1. BiIn<sub>3</sub>O<sub>6</sub> (space group R3), under biaxial strain of +2.4% in the (11-20) plane: DFT-PBE energy relative to the unstrained cell 8.353 meV/atom, mean in-plane stress, positive in tension 4.038 GPa
2. Ga<sub>3</sub>PAs<sub>2</sub> (space group Cm), +2% strain along [010], no Poisson relaxation: GFN1-xTB (tight binding) energy relative to the unstrained cell 3.000 meV/atom, uniaxial stress, positive in tension 2.023 GPa
3. Bi<sub>2</sub>ScFeO<sub>6</sub> (space group R3), (11-20) biaxial strain, ε<sub>∥</sub> = +3%, ε<sub>⊥</sub> = 0: PET-OMat-S (machine-learned potential) energy relative to the unstrained cell 14.14 meV/atom, mean in-plane stress, positive in tension 4.988 GPa
4. theta-alumina (space group C2/m), uniaxially strained by +4.5% along [010]: DFT-PBE energy relative to the unstrained cell 18.09 meV/atom, uniaxial stress, positive in tension 13.02 GPa
5. indium monotelluride (InTe), nanosheet, +2% in-plane biaxial strain: DFT (LDA) energy relative to the unstrained cell 5.932 meV/atom, mean in-plane stress, positive in tension 1.160 N/m
6. WSSe (space group P-3m1), -1% biaxial strain in the (0001) plane: PBE+D3(BJ) energy relative to the unstrained cell 3.365 meV/atom, mean in-plane stress, positive in tension -2.777 GPa
7. pyrochlore lutetium titanate, under biaxial strain of -1% in the (001) plane: DFT-PBEsol energy relative to the unstrained cell 3.158 meV/atom, mean in-plane stress, positive in tension -4.315 GPa
8. tetragonal strontium titanate (space group I4/mcm), [110]–[001] shear strain: +1.5%: DFT-PBEsol energy relative to the unstrained cell 0.756 meV/atom, shear stress 1.476 GPa
9. Cd<sub>2</sub>Hg<sub>2</sub>SeTe<sub>3</sub> (space group Cm), [100]–[010] shear strain: +3.38%: RPBE energy relative to the unstrained cell 1.292 meV/atom, shear stress 0.338 GPa
10. GeSi<sub>3</sub>O<sub>8</sub> (space group C2/m), (100) biaxial strain, ε<sub>∥</sub> = +2%, ε<sub>⊥</sub> = 0: rigid-ion Morse (force field) energy relative to the unstrained cell 15.41 meV/atom, mean in-plane stress, positive in tension 13.74 GPa
11. CdSnTe2 (space group Cmmm), +1.5% shear strain between [010] and [001]: DFT (LDA) energy relative to the unstrained cell 0.337 meV/atom, shear stress 0.255 GPa
12. 19H-silicon carbide (space group P3m1), (10-10) biaxial strain, ε<sub>∥</sub> = +1%, ε<sub>⊥</sub> = 0: Tersoff (force field) energy relative to the unstrained cell 3.680 meV/atom, mean in-plane stress, positive in tension 5.721 GPa
13. NaAg<sub>2</sub>Br<sub>2</sub>I (space group P3m1), under biaxial strain of +2% in the (11-20) plane: SevenNet-0 (machine-learned potential) energy relative to the unstrained cell 0.419 meV/atom, mean in-plane stress, positive in tension 0.124 GPa
14. 1T-hafnium diselenide, uniaxially strained by -0.5% along [11-20]: r2SCAN+rVV10 energy relative to the unstrained cell 0.255 meV/atom, uniaxial stress, positive in tension -0.607 GPa
15. wurtzite gallium nitride, under biaxial strain of +1.5% in the (0001) plane: GFN1-xTB (tight binding) energy relative to the unstrained cell 3.788 meV/atom, mean in-plane stress, positive in tension 3.046 GPa
16. wurtzite gallium arsenide (space group P6<sub>3</sub>mc), uniaxially strained by -1.5% along [11-20]: bond-order (force field) energy relative to the unstrained cell 1.743 meV/atom, uniaxial stress, positive in tension -1.633 GPa
17. LiNO3 (space group R-3c, #167), [11-20] axis strained uniaxially by +1.5%: PET-MAD-S 1.6 (machine-learned potential) energy relative to the unstrained cell 0.639 meV/atom, uniaxial stress, positive in tension 1.361 GPa
18. Sc<sub>2</sub>InGa<sub>3</sub>N<sub>6</sub> (space group Pm), (001) biaxial strain, ε<sub>∥</sub> = +2%, ε<sub>⊥</sub> = 0: DFT-PBEsol energy relative to the unstrained cell 12.52 meV/atom, mean in-plane stress, positive in tension 8.992 GPa
19. Sn<sub>2</sub>Ge<sub>3</sub>SiN<sub>8</sub> (space group Cm), under biaxial strain of +1.5% in the (001) plane: DFT-PBEsol energy relative to the unstrained cell 7.309 meV/atom, mean in-plane stress, positive in tension 7.111 GPa
20. Hf2ZrTiN4 (space group Cm), -3% biaxial strain in the (010) plane: DFT-PBEsol (remark: doubtful) energy relative to the unstrained cell 36.05 meV/atom
21. hcp rhenium, uniaxially strained by +1.6% along [1-100]: PET-OMat-S (machine-learned potential) energy relative to the unstrained cell 4.417 meV/atom, uniaxial stress, positive in tension 6.093 GPa
22. AlVRe<sub>2</sub> (space group F-43m), uniaxially strained by +3% along [001]: DFT-PBE (remark: doubtful: it includes the strain energy of another functional's geometry) energy relative to the unstrained cell 1.343 meV/atom
23. Ti<sub>3</sub>CN<sub>2</sub> (space group P-3m1), (11-20) biaxial strain, ε<sub>∥</sub> = +1.5%, ε<sub>⊥</sub> = 0: GFN1-xTB (tight binding) energy relative to the unstrained cell 7.999 meV/atom, mean in-plane stress, positive in tension 7.984 GPa
24. In<sub>2</sub>AlAs<sub>2</sub>Sb (space group Imm2), uniaxially strained by +1.2% along [001]: DFT (LDA) energy relative to the unstrained cell 0.565 meV/atom, uniaxial stress, positive in tension 0.623 GPa
25. orthorhombic tridymite (silica) (space group C222<sub>1</sub>), (001) biaxial strain, ε<sub>∥</sub> = +2.4%, ε<sub>⊥</sub> = 0: Tersoff (force field) energy relative to the unstrained cell 8.807 meV/atom, mean in-plane stress, positive in tension 3.650 GPa
26. MoPt<sub>2</sub>Si<sub>3</sub> (space group Pmc2<sub>1</sub>), uniaxially strained by -0.75% along [001]: PET-OMat-S (machine-learned potential) energy relative to the unstrained cell 0.556 meV/atom, uniaxial stress, positive in tension -1.675 GPa
27. MgNiZn (space group Imma), uniaxially strained by -1.5% along [100]: SevenNet-l3i5 (machine-learned potential) energy relative to the unstrained cell 1.046 meV/atom, uniaxial stress, positive in tension -1.547 GPa
28. InAlN<sub>2</sub> (space group Cm), uniaxially strained by -0.75% along [010]: PET-OMat-S (machine-learned potential) energy relative to the unstrained cell 0.492 meV/atom, uniaxial stress, positive in tension -1.667 GPa
29. Ti<sub>3</sub>Mo<sub>3</sub>Al<sub>4</sub> (space group Amm2), [001]–[100] shear strain: +1.12%: MACE-MPA-0 (machine-learned potential) energy relative to the unstrained cell 0.572 meV/atom, shear stress 1.030 GPa
30. MgZnTe<sub>2</sub> (space group P-4m2), under biaxial strain of +3% in the (001) plane: PET-MAD-S 1.6 (machine-learned potential) energy relative to the unstrained cell 7.698 meV/atom, mean in-plane stress, positive in tension 1.298 GPa
31. cubic barium zirconate (space group Pm-3m), uniaxially strained by +2.4% along [111]: DFT (LDA) energy relative to the unstrained cell 5.567 meV/atom, uniaxial stress, positive in tension 5.310 GPa
32. SiGe<sub>5</sub>N<sub>8</sub> (space group R-3m), [11-20]–[1-100] shear strain: +4.5%: MACE-MPA-0 (machine-learned potential) energy relative to the unstrained cell 10.98 meV/atom, shear stress 7.904 GPa